With r²SCAN, we obtain for orthorhombic Y$_{2}$NiRh$_{4}$B$_{4}$ (Fmmm) a density of 8.05 g/cm³, an energy above competing phases of 25 meV/atom, a cohesive energy of 6.12 eV/atom and a states at Fermi level of 0.37 per eV per atom.

Calculations on monoclinic YPdF$_{7}$ (P2$_{1}$) with r²SCAN yield a density of 4.39 g/cm³, an energy above competing phases of 12 meV/atom and a cohesive energy of 4.35 eV/atom.

Calculations on EuHfF7 (P21) with r²SCAN yield a density of 5.37 g/cm³, an energy above competing phases of 18 meV/atom and a cohesive energy of 5.66 eV/atom.

Calculations on monoclinic V$_{3}$Fe$_{5}$Zn$_{2}$ (Cm) with r²SCAN yield a density of 7.41 g/cm³, an energy above competing phases of 60 meV/atom, a cohesive energy of 4.09 eV/atom and a states at Fermi level of 0.44 per eV per atom.

Calculations on Co2GaB (Cmcm) with r²SCAN yield a density of 8.23 g/cm³, an energy above competing phases of 151 meV/atom, a cohesive energy of 4.71 eV/atom and a states at Fermi level of 0.43 per eV per atom.

Calculations on monoclinic Mg$_{2}$MnWN$_{4}$ (P2$_{1}$/m) with r²SCAN yield a density of 7.48 g/cm³, a cohesive energy of 5.06 eV/atom and a states at Fermi level of 0.135 per eV per atom.

With r²SCAN, we obtain for MgNpRuO6 (P-1) a density of 7.24 g/cm³, an energy above competing phases of 13 meV/atom, a cohesive energy of 5.68 eV/atom and a states at Fermi level of 0.12 per eV per atom.

Calculations on orthorhombic CaV$_{4}$CoInSi (Pmma) with r²SCAN yield a density of 5.40 g/cm³, an energy above competing phases of 42 meV/atom, a cohesive energy of 4.47 eV/atom and a states at Fermi level of 0.67 per eV per atom.

With r2SCAN+U, we obtain for orthorhombic Fe$_{3}$VO$_{6}$ (Ibca) a density of 5.01 g/cm³ and an energy above competing phases of 32 meV/atom.

Calculations on rutile GeO$_{2}$ (NM calculation) with r²SCAN yield a density of 6.22 g/cm³ and a cohesive energy of 5.00 eV/atom. Experiment gives GeO2 (tetragonal, P42/mnm) a density of 6.239 g/cm³ (298 K) and a cohesive energy of 4.9919 eV per atom (0 K).

With r²SCAN, we obtain for triclinic Ag$_{4}$Cu$_{5}$O$_{10}$ (P$\bar{1}$) a density of 6.51 g/cm³, an energy above competing phases of 45 meV/atom, a cohesive energy of 3.59 eV/atom and a states at Fermi level of 0.37 per eV per atom.

Calculations on orthorhombic Ba$_{2}$CoAs$_{2}$ (Ibam) with r²SCAN yield a density of 5.36 g/cm³, an energy above competing phases of 108 meV/atom and a cohesive energy of 3.84 eV/atom.